1. bare Cu(111) versus amorphous SiO2 with 4.1 OH per nm², initial uptake of HfI4 after the inhibitor (dimethylamino)trimethylsilane (100 Pa; a layer with a one-molecule gap in each cell wherever it stays), precursor at 10 Pa: transition-state theory on r²SCAN+rVV10 (no better than guessing on published processes) (remark: this method missed its lab check on sticking probabilities; first steps on ideal surfaces, not a film's selectivity; one patch of a glass that a learned potential made; the reference surface relaxed to a lower form; the slab has a lower form; this approach missed its lab check on selectivity; uptake on Cu(111) may be too high; uptake on SiO2 may be too high) log10 of the ratio of the uptake rate on Cu(111) to that on SiO2 at 150 °C 4.3, log10 of the ratio of the uptake rate on Cu(111) to that on SiO2 at 250 °C 4.5